First-principles data

At the G0W0 from HSE06 level, VLi2F5 (space group C2/c) shows a least direct gap within one spin by G0W0 from HSE06 of 6.51 eV, a splitting of the conduction edge between the spins by G0W0 from HSE06 of 0.00 eV, a band gap by G0W0 from HSE06 of 6.48 eV and a splitting of the valence edge between the spins by G0W0 from HSE06 of 0.00 eV. At the G0W0 from HSE06 level, Fe2Ba3O6 (space group I4/mmm) shows a least direct gap within one spin by G0W0 from HSE06 of 3.73 eV, a splitting of the conduction edge between the spins by G0W0 from HSE06 of 0.00 eV, a band gap by G0W0 from HSE06 of 3.49 eV and a splitting of the valence edge between the spins by G0W0 from HSE06 of 0.00 eV. At the G0W0 from HSE06 level, rock-salt MnO (space group Fm-3m) shows a least direct gap within one spin by G0W0 from HSE06 of 4.32 eV, a splitting of the conduction edge between the spins by G0W0 from HSE06 of 0.00 eV, a band gap by G0W0 from HSE06 of 3.71 eV and a splitting of the valence edge between the spins by G0W0 from HSE06 of 0.00 eV. Experimentally, it has a band gap of 3.7 eV. According to G0W0 from HSE06, ScV2O6 (space group Cm) has a least direct gap within one spin by G0W0 from HSE06 of 2.39 eV, a splitting of the conduction edge between the spins by G0W0 from HSE06 of 0.00 eV, a band gap by G0W0 from HSE06 of 2.28 eV and a splitting of the valence edge between the spins by G0W0 from HSE06 of 2.41 eV.